| compound | functional | remark | log10(k_d/s⁻¹) for desorption at 200 °C | log10(k_d/s⁻¹) for desorption at 300 °C | log10(k_d/s⁻¹) for desorption at 400 °C |
|---|---|---|---|---|---|
| BH2Cl on Mo(110) | detailed balance with unit sticking on optB88-vdW//rev-vdW-DF2 | the same calculation in rev-vdW-DF2 missed its lab check on binding energies | -10.0 | -5.3 | -2.0 |